First-principles data

| formula | symmetry | system | theory | result | measured |
|---|---|---|---|---|---|
| BF2 | Fm-3m, No. 225 | - | r²SCAN+rVV10 | density 2.989 g/cm³; mean distance to the nearest neighbour 2.065 Å; shortest distance from B to another atom 2.065 Å | BF2 (monoclinic, P21/c): density 1.92 g/cm³ (calculated from crystal structure) |
| L12 Pt3In | - | +0.8% uniaxial strain along [110] | r2SCAN | density 17.87 g/cm³; mean distance to the nearest neighbour 2.838 Å; shortest distance from Pt to its first shell of neighbours 2.838 Å; longest distance from Pt to its first shell of neighbours 2.865 Å; mean transverse strain -0.278 % | unstrained Pt3In (yixunite, Pm-3m): density 18.33 g/cm³ |
| Sn2HfS4Se2 | C2/m, No. 12 | - | r²SCAN+D3(BJ) | density 5.349 g/cm³; mean distance to the nearest neighbour 2.593 Å; lattice constant a 13.90 Å; lattice constant b 3.696 Å; lattice constant c 8.824 Å; β of the conventional cell 106.0 ° | - |
| HfAuAg | I4mm | - | r2SCAN | density 14.60 g/cm³; mean distance to the nearest neighbour 2.878 Å; lattice constant a 3.535 Å; lattice constant c 8.799 Å; mean distance from the Hf site to its 10 nearest neighbours 2.910 Å | - |